Computed values

* (101)-oriented alpha-cristobalite SiO2 with a silanol number of 4.9 OH/nm2 (all single silanols), reaction O-H* + Al(acac)3 → O-Al(acac)2* + Hacac (first ligand exchange), 1.63 nm² cell: r2SCAN+rVV10 highest occupied level of the slab relative to the vacuum level before the reaction -8.31 eV, vacuum-aligned lowest empty level of the slab before the surface reaction -1.60 eV, slab HOMO energy vs. vacuum after reaction (any gas-phase product removed) -5.93 eV, slab LUMO energy relative to vacuum after the reaction step (any gaseous product removed) -2.49 eV